Computed values

Formula	Symmetry	Case	Theory	Remark	Result
HfO₂/GaAs(110) stack	-	Hf atom (bonded to 5 O at 1.97 to 2.24 Å and 1 As at 2.91 Å; 1.9 Å into the amorphous HfO2 from the interface) in a stack	PBEsol ΔSCF on HSE06 geometries	atoms' shifts narrowly missed their lab check; one small model of the interface; the frozen core made Hf's shifts 21% too large in test molecules	hafnium 4f binding energy minus its average over the interior of the amorphous HfO₂ layer -0.16 eV; initial-state component of the hafnium 4f chemical shift from the mean peak position inside the amorphous HfO₂ 0.17 eV; final-state screening component of the Hf 4f XPS shift from the mean line in the bulk-like region of the amorphous HfO₂ -0.33 eV
amorphous HfO2 between TiN(001) electrodes with 5.2 more O per nm²	-	Hf atom (bonded to 6 O at 1.99 to 2.24 Å and 1 Cl at 2.90 Å; bonded to the added Cl; 3.0 Å into the amorphous HfO2 from the electrode's outer plane) at Cl on N's site (in the electrode's outer plane) in a stack	LAK ΔSCF on r2SCAN geometries	atoms' shifts narrowly missed their lab check; one small model of the interface; the stack has a lower, rebuilt form; includes a wider rearrangement of the stack; atoms move off their sites; the shift's zero is unsure by a few tenths of an eV; the frozen core made Hf's shifts 21% too large in test molecules	Hf 4f XPS peak shift toward higher binding energy relative to the mean line of defect-free a-HfO₂ at 3–5.5 Å from the metal 0.37 eV
Hf₀.₅Zr₀.₅O₂/SiO₂/(001) Si heterostructure	-	Hf atom (bonded to 6 O at 1.99 to 2.23 Å; at the SiO2/Hf0.5Zr0.5O2 interface nearest the channel's lower face) in a stack	PBEsol ΔSCF on HSE06 geometries	atoms' shifts narrowly missed their lab check; one small model of the interface; a final state kept from drawing electrons into an empty level; the frozen core made Hf's shifts 21% too large in test molecules	hafnium 4f binding energy minus its average over the interior of the amorphous Hf₀.₅Zr₀.₅O₂ layer 0.04 eV; initial-state component of the hafnium 4f chemical shift from the mean peak position inside the amorphous Hf₀.₅Zr₀.₅O₂ -0.21 eV; final-state screening component of the Hf 4f XPS shift from the mean line in the bulk-like region of the amorphous Hf₀.₅Zr₀.₅O₂ 0.25 eV
(001)Ge/HfO₂ structure	-	Hf atom (bonded to 7 O at 1.91 to 2.29 Å; 1.7 Å into the amorphous HfO2 from the interface) in a stack	r2SCAN ΔSCF on HSE06 geometries	atoms' shifts narrowly missed their lab check; one small model of the interface; the frozen core made Hf's shifts 21% too large in test molecules	hafnium 4f binding energy minus its average over the interior of the amorphous HfO₂ layer -0.46 eV
ordered Hf₀.₅Zr₀.₅O₂	Pc	carbon incorporated on the oxygen sublattice (CO), polar orthorhombic phase, Hf and Zr in alternate (001) planes, charge -2, on the O site with 2 Hf at 2.12 to 2.24 Å and 2 Zr at 2.15 to 2.26 Å, atom: Hf with 6 O at 2.07 to 2.27 Å and 1 C at 2.09 Å, 2.1 Å from the defect	PBEsol ΔSCF on r2SCAN geometries	such values missed their lab check, which had only other elements; the frozen core may make Hf's shifts 10 to 20% too large	Hf 4f core-level binding energy shift from the defect-free crystal -1.15 eV
amorphous HfO2 on amorphous In2O3	-	Hf atom (bonded to 6 O at 1.96 to 2.47 Å; 3.4 Å from the defect's centre; 1.0 Å into the amorphous HfO2 from the interface) at an O vacancy with added NH (charge +2; 1.3 Å into the amorphous In2O3 from the interface) in a stack	r2SCAN ΔSCF on HSE06 geometries	atoms' shifts narrowly missed their lab check; one small model of the interface; includes a wider rearrangement of the stack; the frozen core made Hf's shifts 21% too large in test molecules	Hf 4f core-level shift with respect to the mean binding energy in the interior of a-HfO₂ without the defect 0.09 eV
m-phase HfO₂(001) on an amorphous SiO₂ layer	-	Hf atom (bonded to 6 O at 1.95 to 2.23 Å and 1 H at 2.43 Å; bonded to the added H; 1.1 Å into the monoclinic HfO2 from the interface) at interstitial H (charge -1; 0.8 Å into the amorphous SiO2 from the interface) in a stack	r2SCAN ΔSCF on HSE06 geometries	atoms' shifts narrowly missed their lab check; one small model of the interface; the frozen core made Hf's shifts 21% too large in test molecules	Hf 4f binding energy shift with respect to the same atom without the defect -0.40 eV
HfO2 on Si(001)	-	Hf atom (bonded to 8 O at 2.03 to 2.81 Å; 3.0 Å into the amorphous HfO2 from the interface) in a stack	r2SCAN ΔSCF on HSE06 geometries	atoms' shifts narrowly missed their lab check; one small model of the interface; the frozen core made Hf's shifts 21% too large in test molecules	hafnium 4f binding energy minus its average over the interior of the amorphous HfO₂ layer -0.01 eV
monoclinic HfO₂	P2₁/c	phosphorus incorporated on the oxygen sublattice (PO), charge +1, on the O site with 3 Hf at 2.04 to 2.14 Å, atom: Hf with 6 O at 2.04 to 2.23 Å and 1 P at 2.48 Å, 2.3 Å from the defect	r2SCAN ΔSCF	such values missed their lab check, which had only other elements; the frozen core may make Hf's shifts 10 to 20% too large	Hf 4f core-level binding energy shift from the defect-free crystal -0.25 eV; initial-state component of the hafnium 4f XPS chemical shift, referenced to the defect-free host 0.10 eV; final-state term of the Hf 4f CLS (referenced to the defect-free bulk) -0.35 eV
monoclinic HfO2(010) between Pt(111) electrodes	-	Hf atom (bonded to 5 O at 1.96 to 2.69 Å and 1 Pt at 2.62 Å; 2.5 Å into the monoclinic HfO2(010) from the electrode's outer plane) in a stack	r2SCAN ΔSCF	atoms' shifts narrowly missed their lab check; one small model of the interface; the shift's zero is unsure by a few tenths of an eV; the frozen core made Hf's shifts 21% too large in test molecules	hafnium 4f binding energy minus its average over the monoclinic HfO₂(010) region 3 to 5.5 Å away from the metal -0.74 eV
low quartz (SiO₂)	-	defect pair of hafnium incorporated on the silicon sublattice and boron incorporated on the silicon sublattice (HfSi–BSi), charge -1, atom: Hf with 4 O at 1.89 to 1.95 Å, part of the defect	PBEsol ΔSCF on r2SCAN geometries	such values missed their lab check, which had only other elements; the frozen core may make Hf's shifts 10 to 20% too large	Hf 4f XPS chemical shift vs. Hf on the Si site (q = 0) -1.15 eV
HfO₂/SiO₂/(110) Si heterostructure	-	Hf atom (bonded to 5 O at 1.91 to 2.16 Å; 1.8 Å into the amorphous HfO2 from the SiO2/HfO2 interface nearest the channel's lower face) in a stack	HSE06 ΔSCF	atoms' shifts narrowly missed their lab check; one small model of the interface; a final state kept from drawing electrons into an empty level; the frozen core made Hf's shifts 21% too large in test molecules	hafnium 4f binding energy minus its average over the interior of the amorphous HfO₂ layer 0.81 eV
monoclinic HfO₂(001) film with Ti₃AlC(001) top and bottom electrodes	-	Hf atom (bonded to 5 O at 2.03 to 2.35 Å and 1 Al at 3.03 Å; bonded to the added O; 2.6 Å into the monoclinic HfO2(001) from the electrode's outer plane) at interstitial O (2.1 Å into the monoclinic HfO2(001) from the electrode's outer plane) in a stack	PBEsol ΔSCF on r2SCAN geometries	atoms' shifts narrowly missed their lab check; one small model of the interface; includes a wider rearrangement of the stack; the stack's own moments are left out; without the defect, a final state screened by an electron from the metal, up to 1 eV under the poorly screened one; a final state screened by an electron from the metal, up to 1 eV under the poorly screened one; the frozen core made Hf's shifts 21% too large in test molecules	Hf 4f binding energy shift with respect to the same atom without the defect 0.06 eV; initial-state contribution to the Hf 4f core-level shift relative to the same atom without the defect -0.24 eV; final-state term of ΔE_B(Hf 4f) relative to the same atom in the defect-free model 0.30 eV
amorphous SiO₂ with an orthorhombic Hf₀.₅Zr₀.₅O₂(100) overlayer	-	Hf atom (bonded to 7 O at 2.05 to 2.27 Å; 2.7 Å from the defect's centre; 4.0 Å into the orthorhombic Hf0.5Zr0.5O2 from the interface) at interstitial H (charge +1; 4.0 Å into the orthorhombic Hf0.5Zr0.5O2 from the interface) in a stack	PBEsol ΔSCF on HSE06 geometries	atoms' shifts narrowly missed their lab check; one small model of the interface; the alloy is an ordered stand-in; the frozen core made Hf's shifts 21% too large in test molecules	core-level Hf 4f binding-energy shift (relative to the mean line inside the orthorhombic Hf0.5Zr0.5O2 without the defect) 0.17 eV; initial-state part of the Hf 4f shift (relative to the mean line inside the orthorhombic Hf0.5Zr0.5O2 without the defect) 0.16 eV; Hf 4f ΔBE, final-state part (ref. mean line inside defect-free o-Hf₀.₅Zr₀.₅O₂) 0.01 eV
a-HfO₂ on a-Al₂O₃	-	Hf atom (bonded to 6 O at 1.99 to 2.71 Å; 3.6 Å from the defect's centre; 0.7 Å into the amorphous HfO2 from the interface) at an O vacancy (charge +2; 4.1 Å into the amorphous HfO2 from the interface) in a stack	PBEsol ΔSCF on HSE06 geometries	atoms' shifts narrowly missed their lab check; one small model of the interface; the frozen core made Hf's shifts 21% too large in test molecules	Hf 4f binding energy shift with respect to the same atom without the defect 0.74 eV; initial-state contribution to the Hf 4f core-level shift relative to the same atom without the defect 0.75 eV; final-state term of ΔE_B(Hf 4f) relative to the same atom in the defect-free model -0.01 eV
HfO₂/InP(001) stack (In-terminated substrate)	-	Hf atom (bonded to 6 O at 2.01 to 2.25 Å; 1.8 Å into the amorphous HfO2 from the interface) in a stack	r2SCAN ΔSCF on HSE06 geometries	atoms' shifts narrowly missed their lab check; one small model of the interface; the frozen core made Hf's shifts 21% too large in test molecules	hafnium 4f binding energy minus its average over the interior of the amorphous HfO₂ layer 0.01 eV